Compound  Symmetry  Theory  Remark  Result
Cs3Ac3PuS8  R-3m  r²SCAN+rVV10  -  net magnetic moment μ 0.3 Bohr magnetons per atom
Cs2U2O5F2  C2/m  r²SCAN+U  -  mean atoms-in-molecules (AIM) basin volume for Cs 35.5 Å3; mean atoms-in-molecules (AIM) basin volume for U 16.4 Å3; mean atoms-in-molecules (AIM) basin volume for O 17.4 Å3; mean atoms-in-molecules (AIM) basin volume for F 17.0 Å3
C10H8Br2CdCl2N2  P21/c  r²SCAN+rVV10  -  ΔE(VB1–VB2) 0.00 eV
TiNb4Rh5  P4/mmm  DFT (r2SCAN)  -  electronic DOS at the Fermi energy 0.73 per eV per atom
Ir2ZnAl  Fm-3m  DFT (r2SCAN)  -  bulk modulus 245 GPa
Na2Ca3Br6Cl2  R-3m  r²SCAN+rVV10  -  computed lowest direct bandgap 5.43 eV
Ba5LaO6  C2/m  DFT (r2SCAN)  metallic, and in good metals electrons carry most of the heat  K/G 2.03; speed of longitudinal sound waves 4.63 km/s; sound velocity v_T (shear mode) 2.52 km/s; average sound speed v_avg 2.81 km/s; T_Debye 307 K; lower limit of lattice thermal conductivity 0.72 W/m·K
LiBaBiCl6  P312  r²SCAN+rVV10  -  shortest Li–Cl distance 2.57 Å; shortest Bi–Cl distance 2.71 Å; shortest Ba–Cl distance 3.07 Å
La3Ir2CuIn3  P-62m  DFT (r2SCAN)  -  mean atoms-in-molecules (AIM) basin volume for La 21.6 Å3; mean atoms-in-molecules (AIM) basin volume for Ir 27.8 Å3; mean atoms-in-molecules (AIM) basin volume for Cu 18.4 Å3; mean atoms-in-molecules (AIM) basin volume for In 23.1 Å3
Mn2MoO6  P42/mnm  r²SCAN+U  -  d(log moment)/d(log volume) 0.30; bulk modulus (K) 174 GPa
KCaPS4  P21/m  r²SCAN+rVV10  -  V_zz(K) 1.00 ×10²¹ V/m²; asymmetry parameter of the electric field gradient at K 0.55; magnitude of the K quadrupole coupling constant 1.46 MHz; highest nuclear quadrupole resonance frequency of potassium 0.766 MHz; V_zz(Ca) 1.69 ×10²¹ V/m²; asymmetry parameter of the electric field gradient at Ca 0.77
MnFe3Al2  Cmmm  DFT (r2SCAN)  -  V/N 13 Å³/atom
Na3H2I  Immm  hybrid DFT (HSE06)  -  computed lowest direct bandgap 4.98 eV; computed SOC-corrected band gap 4.60 eV; computed minimum direct band gap with spin-orbit coupling 4.97 eV
Sc6BiSb2As3  C2/m  hybrid DFT (HSE06)  -  computed SOC-corrected band gap 0.00 eV
La3C3Cl2  P21/c  DFT (r2SCAN)  -  enthalpy of formation -1.3 eV/atom
La6Ag2C  P21/c  DFT (r2SCAN)  -  partial DOS of La 5d states at E_F per eV and La atom 1.08; partial DOS of La 4f states at E_F per eV and La atom 0.092; partial DOS of Ag 4d states at E_F per eV and Ag atom 0.057; partial DOS of C 2p states at E_F per eV and C atom 0.20
Y2Cu3AgGa4  P-4m2  DFT (r2SCAN)  -  spectral width of the hyperbolic regime 0.00 eV; average interband ε₂ between 800 and 2500 nm 29
Bi14O20(SO4)  Cm  r²SCAN shifted to the HSE06 gap+SOC  -  zero-frequency electronic refractive index 2.28; high-frequency dielectric constant 5.22; refractive index at 589 nm 2.39; long-wavelength refractive-index anisotropy 0.022; Δn(589 nm) 0.025; Abbe's number 16
Cu2NiS3  Cc  DFT (r2SCAN)  -  V/N 17 Å³/atom
La6IrSn2  P-62m  DFT (r2SCAN)  -  Bader partial charge averaged over La sites 1.02 e; Bader partial charge averaged over Ir sites -2.37 e; Bader partial charge averaged over Sn sites -1.88 e
AgAuTe  F-43m  DFT (r2SCAN)  -  Bader partial charge averaged over Ag sites 0.31 e; Bader partial charge averaged over Au sites -0.28 e; Bader partial charge averaged over Te sites -0.02 e
Nb3PoAt7  P3m1  r²SCAN+rVV10  -  Bader partial charge averaged over Nb sites 1.07 e; Bader partial charge averaged over Po sites -0.40 e; Bader partial charge averaged over At sites -0.40 e
Ca2La3Pt2  C2/m  DFT (r2SCAN)  -  V/N 32 Å³/atom
Ba2CrSnO6  I4/mmm  r²SCAN+U  -  second-order elastic constant C11 319 GPa; second-order elastic constant C12 87.5 GPa; second-order elastic constant C13 95.0 GPa; second-order elastic constant C33 283 GPa; second-order elastic constant C44 115 GPa; second-order elastic constant C66 98.7 GPa